Relaxed structures from a DFT study of interstitial H in amorphous In-Ga-Zn oxide (In:Ga:Zn = 5:1:3)

They can include metastable forms and reference structures, such as a clean host or a free molecule. Learned potentials proposed many of the starting structures, and made any amorphous part.

A periodic cell (Ga8HIn40O96Zn24, charge +1), relaxed in r2SCAN:
169
Lattice="12.8931 0 0 0 12.8931 0 0 0 12.8931" pbc="T T T"
In 9.791 8.433 0.03
In 1.087 10.495 0.019
Zn 2.824 5.67 0.097
In 5.743 10.283 0.166
In 6.43 6.867 0.281
O 11.596 1.356 0.433
O 8.888 12.487 0.567
O 1.405 2.492 0.741
Zn 0.209 3.998 0.686
O 4.303 6.914 0.68
O 4.84 12.092 0.706
O 2.017 12.2 0.799
Zn 8.061 1.368 1.03
O 0.136 9.043 1.036
O 8.277 7.25 1.126
O 5.515 2.229 1.229
O 9.462 2.793 1.187
O 6.991 4.824 1.204
In 3.388 2.401 1.349
In 9.153 4.966 1.336
O 1.259 5.621 1.395
O 7.251 10.113 1.577
O 4.548 9.6 1.825
Zn 0.91 7.539 1.906
O 10.558 6.356 2.042
O 9.985 9.363 1.989
H 1.751 5.122 2.11
In 8.882 11.244 2.224
Ga 4.209 7.826 2.343
In 3.639 11.909 2.352
In 11.103 1.803 2.468
O 12.204 3.766 2.464
Zn 11.834 9.47 2.53
O 2.604 3.83 2.814
O 7.405 1.074 2.875
O 2.486 7.791 2.947
O 3.695 1.014 2.996
Zn 5.569 1.589 3.115
O 5.404 6.598 3.091
In 9.082 7.592 3.118
O 9.985 12.875 3.213
O 0.088 1.122 3.284
In 6.599 4.927 3.255
In 11.923 5.696 3.419
O 12.499 7.768 3.445
In 6.208 9.848 3.375
O 8.624 5.288 3.48
In 0.916 3.018 3.674
O 2.297 11.206 3.851
O 5.433 3.402 3.992
O 5.245 11.645 3.992
O 11.953 10.694 4.104
Ga 8.617 1.38 4.193
Zn 3.711 4.323 4.227
O 8.198 10.819 4.21
O 10.165 2.434 4.262
O 7.319 8.179 4.287
O 4.608 8.752 4.291
Zn 2.776 9.378 4.277
In 0.489 12.338 4.439
O 0.857 5.333 4.511
Zn 2.059 6.813 4.62
Ga 5.44 7.194 4.956
O 10.076 8.162 4.989
In 9.318 4.18 5.142
In 10.205 11.856 5.074
O 11.127 5.176 5.293
O 3.773 6.087 5.257
In 12.201 8.715 5.313
Zn 6.715 12.14 5.313
O 7.783 2.794 5.388
O 6.522 5.583 5.44
In 3.664 12.116 5.418
O 1.489 8.49 5.477
O 8.42 0.207 5.643
O 1.911 0.236 5.848
O 0.727 2.962 5.786
In 8.322 9.3 5.809
O 11.876 12.873 5.976
O 3.667 3.498 6.096
In 5.911 3.571 6.105
O 5.205 0.332 6.238
Zn 10.152 6.745 6.432
Zn 2.374 2.046 6.483
In 0.129 5.184 6.515
O 3.619 10.324 6.573
In 12.02 2.008 6.659
O 5.705 7.932 6.726
O 6.751 10.637 6.734
O 9.566 10.767 6.772
Ga 3.543 5.208 6.902
O 12.571 10.085 6.867
Zn 8.195 1.601 7.043
O 8.982 5.2 7.034
O 12.036 7.107 6.966
In 1.72 9.539 7.242
Ga 5.224 9.649 7.24
In 7.144 6.422 7.296
O 10.096 2.181 7.426
O 8.676 7.957 7.449
O 1.949 5.715 7.572
Zn 12.703 12.048 7.635
O 6.385 2.374 7.743
O 5.194 5.105 7.745
Ga 5.005 1.096 7.889
Zn 10.927 10.139 7.946
O 12.178 3.981 8.013
Zn 8.073 11.592 7.978
O 3.237 1.574 8.209
O 0.048 1.161 8.401
O 1.432 11.289 8.527
In 10.032 4.012 8.554
O 8.402 0.502 8.732
Zn 11.678 7.246 8.855
O 2.143 8.408 8.905
O 4.997 9.774 9.106
O 11.329 11.74 9.104
In 1.942 0.309 9.219
In 10.476 0.747 9.237
O 5.707 0.382 9.4
O 6.936 6.781 9.35
O 10.856 8.907 9.393
In 8.77 8.601 9.492
In 2.067 6.36 9.641
O 8.113 10.544 9.603
O 8.201 3.776 9.664
O 10.352 5.812 9.707
In 0.163 3.166 9.84
In 5.375 5.187 9.816
In 7.051 1.983 9.881
O 1.999 4.228 10.049
Zn 5.567 8.149 9.977
Zn 5.388 11.494 9.951
O 10.973 2.652 10.082
In 2.421 10.062 10.082
O 12.89 6.549 10.181
O 4.086 6.756 10.253
O 3.316 11.96 10.326
O 5.239 3.223 10.468
In 8.383 5.644 10.701
Zn 11.6 10.517 10.678
O 1.325 1.581 10.819
In 3.188 2.841 11.028
O 0.419 9.544 11.054
O 9.802 0.503 11.215
Ga 11.332 5.634 11.347
O 8.657 7.665 11.316
In 8.485 11.698 11.362
O 6.492 5.42 11.631
Ga 0.228 7.798 11.623
O 6.427 11.709 11.619
O 12.302 4.113 11.833
O 1.923 7.098 11.938
O 5.743 8.515 11.92
O 10.085 10.372 11.981
O 7.202 1.875 12.058
In 10.349 2.632 12.095
Zn 3.7 8.064 12.062
O 3.035 9.909 12.105
O 9.721 4.797 12.168
O 12.573 11.924 12.177
Zn 3.404 12.271 12.212
O 3.795 1.3 12.259
O 11.495 7.237 12.305
In 5.953 3.621 12.642
Zn 5.699 0.687 12.654
O 3.772 4.06 12.741
Zn 10.775 12.463 12.734
In 0.69 0.804 12.77

A periodic cell (Ga8HIn40O96Zn24, charge +1), relaxed in HSE06:
169
Lattice="12.8931 0 0 0 12.8931 0 0 0 12.8931" pbc="T T T"
In 9.775 8.426 0.009
In 1.047 10.512 0.046
Zn 2.83 5.682 0.102
In 6.43 6.859 0.249
In 5.771 10.276 0.186
O 11.609 1.382 0.433
O 8.902 12.472 0.579
O 1.409 2.503 0.704
Zn 0.21 4.004 0.696
O 4.319 6.905 0.689
O 4.83 12.068 0.701
O 2 12.206 0.799
Zn 8.098 1.372 0.998
O 8.268 7.259 1.099
O 0.144 9.05 1.062
O 5.476 2.261 1.219
O 9.482 2.816 1.152
O 6.979 4.837 1.204
In 9.135 4.975 1.33
In 3.366 2.414 1.352
O 1.268 5.622 1.4
O 7.258 10.133 1.596
O 4.588 9.558 1.82
Zn 0.914 7.542 1.93
O 9.981 9.355 1.976
H 1.746 5.118 2.113
O 10.536 6.343 2.067
In 8.893 11.239 2.233
Ga 4.221 7.808 2.354
In 3.643 11.943 2.353
In 11.106 1.811 2.468
O 12.206 3.777 2.479
Zn 11.823 9.46 2.547
O 7.414 1.118 2.845
O 2.578 3.815 2.835
O 3.707 1.03 2.972
O 2.499 7.783 2.956
Zn 5.577 1.629 3.096
O 5.381 6.58 3.13
In 9.081 7.603 3.1
O 9.998 12.877 3.207
O 0.083 1.135 3.291
In 6.593 4.941 3.255
In 11.906 5.699 3.439
In 6.208 9.836 3.377
O 8.605 5.285 3.473
O 12.497 7.759 3.465
In 0.89 3.031 3.696
O 2.313 11.211 3.828
O 5.445 3.423 4.004
O 5.24 11.631 3.979
O 11.967 10.707 4.111
Ga 8.607 1.397 4.177
O 10.131 2.461 4.216
Zn 3.706 4.305 4.236
O 8.21 10.832 4.205
O 7.353 8.198 4.259
O 4.617 8.747 4.299
Zn 2.781 9.379 4.258
In 0.501 12.347 4.427
O 0.834 5.342 4.534
Zn 2.044 6.819 4.635
Ga 5.394 7.173 4.982
O 10.093 8.165 4.983
In 9.302 4.191 5.13
In 10.22 11.887 5.071
O 11.111 5.167 5.294
O 3.748 6.075 5.278
In 12.214 8.723 5.324
Zn 6.733 12.121 5.3
O 7.783 2.808 5.399
In 3.682 12.087 5.421
O 6.518 5.588 5.457
O 1.497 8.51 5.482
O 8.43 0.223 5.619
O 1.936 0.216 5.808
O 0.72 2.953 5.789
In 8.352 9.305 5.785
O 11.895 12.886 5.976
O 3.668 3.484 6.096
In 5.912 3.588 6.117
O 5.221 0.284 6.247
Zn 10.154 6.743 6.421
Zn 2.37 2.021 6.481
In 0.116 5.183 6.526
O 3.635 10.316 6.585
In 12.041 2.001 6.694
O 5.702 7.918 6.723
O 6.776 10.614 6.711
O 9.586 10.777 6.743
Ga 3.525 5.18 6.912
O 12.597 10.082 6.872
Zn 8.199 1.608 7.031
O 8.987 5.196 7.036
O 12.036 7.098 6.964
In 1.742 9.542 7.249
Ga 5.25 9.64 7.233
In 7.154 6.434 7.29
O 10.12 2.162 7.446
O 8.666 7.97 7.445
O 1.938 5.693 7.592
Zn 12.728 12.072 7.639
O 6.377 2.373 7.737
O 5.173 5.085 7.745
Ga 5.026 1.076 7.88
Zn 10.948 10.173 7.932
O 12.174 3.972 8.012
Zn 8.081 11.581 7.963
O 3.259 1.536 8.184
O 0.151 1.194 8.378
O 1.443 11.297 8.53
In 10.039 4 8.552
O 8.374 0.51 8.709
Zn 11.688 7.253 8.857
O 2.134 8.423 8.923
O 5.077 9.76 9.087
O 11.341 11.783 9.094
In 1.989 0.303 9.227
In 10.409 0.74 9.253
O 6.922 6.733 9.335
O 5.703 0.381 9.409
O 10.863 8.922 9.364
In 8.793 8.621 9.476
In 2.062 6.353 9.648
O 8.174 10.561 9.595
O 8.23 3.743 9.677
O 10.36 5.794 9.702
In 0.178 3.118 9.81
In 5.369 5.176 9.805
In 7.031 1.983 9.886
Zn 5.545 8.123 9.978
Zn 5.382 11.483 9.96
O 11 2.615 10.085
O 1.974 4.211 10.066
In 2.337 10.067 10.112
O 0.002 6.564 10.191
O 4.074 6.724 10.242
O 3.314 11.921 10.33
O 5.221 3.23 10.476
In 8.383 5.636 10.676
Zn 11.567 10.526 10.672
O 1.337 1.558 10.818
In 3.174 2.85 11.059
O 0.383 9.555 11.077
O 9.761 0.489 11.215
Ga 11.327 5.647 11.344
O 8.661 7.659 11.274
In 8.48 11.678 11.379
O 6.501 5.408 11.62
Ga 0.227 7.803 11.632
O 6.436 11.659 11.623
O 12.272 4.116 11.846
O 1.923 7.11 11.942
O 5.72 8.511 11.927
O 10.061 10.344 11.969
O 7.159 1.867 12.062
In 10.411 2.694 12.097
Zn 3.686 8.096 12.111
O 2.969 9.916 12.117
O 9.71 4.828 12.166
O 12.556 11.939 12.202
Zn 3.392 12.248 12.218
O 3.766 1.29 12.261
O 11.489 7.247 12.302
In 5.944 3.629 12.64
Zn 5.657 0.704 12.676
O 3.767 4.064 12.743
Zn 10.766 12.509 12.731
In 0.694 0.809 12.765
